DFT results

Calculations on aqueous [Pd(C2H8N2)(OH)(H2O)]⁺ (square planar, singlet, ligand bound by 2 amine N; ligand, in any protonation state: ethylenediamine) with ωB97M-V/SMD//B3LYP-D4 with 12 explicit outer waters yield a total IAO charge on the outer water molecules of 0.04 e.

With ωB97M-V/SMD//B3LYP-D4 with 12 explicit outer waters, we obtain for aqueous [Au(NH2OH)(OH)] (linear, singlet, ligand bound by 1 amine N, protonated at O on N; ligand, in any protonation state: hydroxylamine) a total IAO charge on the outer water molecules of -0.04 e.

With ωB97M-V/SMD//B3LYP-D4 with 12 explicit outer waters, we obtain for the aqueous species WOF3(OH)(H2O)⁻ (doublet state, octahedral geometry) a total IAO charge on the outer water molecules of -0.09 e.

With ωB97M-V/SMD//B3LYP-D4 with 12 explicit outer waters, we obtain for [Ag(C2H3N3)2]⁺(aq) (linear, singlet, ligand bound by 2 ring N, protonated at ring N ×2; ligand, in any protonation state: 1,2,4-triazole) a total IAO charge on the outer water molecules of 0.03 e.

Calculations on aqueous [Hf(C2O4)(OH)(H2O)4]⁺ (pentagonal bipyramidal, singlet, ligand bound by 2 carboxyl O; ligand, in any protonation state: oxalate) with ωB97M-V/SMD//B3LYP-D4 with 12 explicit outer waters yield a total IAO charge on the outer water molecules of 0.53 e.

With ωB97M-V/SMD//B3LYP-D4 with 12 explicit outer waters, we obtain for [CrO2(C6H7O7)(OH)]⁰(aq) (tetrahedral, singlet, ligand bound by 1 alcohol O, protonated at carboxyl O ×3; ligand, in any protonation state: citrate) a total IAO charge on the outer water molecules of 0.22 e.

With ωB97M-V/SMD//B3LYP-D4 with 12 explicit outer waters, we obtain for [Ti(H2PO4)(H2O)5]²⁺(aq) (octahedral, doublet, ligand bound by 1 phosphoryl O, protonated at phosphoryl O ×2; ligand, in any protonation state: phosphate) a total IAO charge on the outer water molecules of 0.85 e.

Calculations on aqueous [Ba(C6H4O2)(OH)(H2O)6]⁻ (capped square antiprismatic, singlet, ligand bound by 2 phenolic O; ligand, in any protonation state: catecholate) with ωB97M-V/SMD//B3LYP-D4 with 12 explicit outer waters yield a total IAO charge on the outer water molecules of -0.34 e.

With ωB97M-V/SMD//B3LYP-D4 with 12 explicit outer waters, we obtain for the [Hf(C2H4NO2)2(OH)4]²⁻ dianion in the aqueous phase (pentagonal bipyramidal, singlet, ligand bound by 2 amine N and 1 carboxyl O; ligand, in any protonation state: glycinate) a total IAO charge on the outer water molecules of -0.78 e.

Calculations on [Pt(C2O4)(OH)2(H2O)2]⁰(aq) (octahedral, singlet, ligand bound by 2 carboxyl O; ligand, in any protonation state: oxalate) with ωB97M-V/SMD//B3LYP-D4 with 12 explicit outer waters yield a total IAO charge on the outer water molecules of 0.27 e.

With ωB97M-V/SMD//B3LYP-D4 with 12 explicit outer waters, we obtain for [Ru(C2O4)3]³⁻(aq) (octahedral, doublet, ligand bound by 6 carboxyl O; ligand, in any protonation state: oxalate) a total IAO charge on the outer water molecules of -0.57 e.

Calculations on the [Hf(C9H6NO)(OH)5]²⁻ dianion in the aqueous phase (pentagonal bipyramidal, singlet, ligand bound by 1 phenolic O and 1 ring N; ligand, in any protonation state: 8-hydroxyquinolinate) with ωB97M-V/SMD//B3LYP-D4 with 12 explicit outer waters yield a total IAO charge on the outer water molecules of -0.88 e.

With ωB97M-V/SMD//B3LYP-D4 with 12 explicit outer waters, we obtain for [Au(C2H3O2)2(H2O)2]⁺(aq) (square planar, singlet, ligand bound by 2 carboxyl O; ligand, in any protonation state: acetate) a total IAO charge on the outer water molecules of 0.28 e.

With ωB97M-V/SMD//B3LYP-D4 with 12 explicit outer waters, we obtain for [As(C2H4NO2)2(OH)]⁰(aq) (seesaw, singlet, ligand bound by 2 amine N and 1 carboxyl O; ligand, in any protonation state: glycinate) (remark: a species may have a lower form) a total IAO charge on the outer water molecules of -0.27 e.

With ωB97M-V/SMD//B3LYP-D4 with 12 explicit outer waters, we obtain for aqueous [Y(C2HO4)(H2O)6]²⁺ (square antiprismatic, singlet, ligand bound by 2 carboxyl O, protonated at carboxyl O; ligand, in any protonation state: oxalate) a total IAO charge on the outer water molecules of 0.61 e.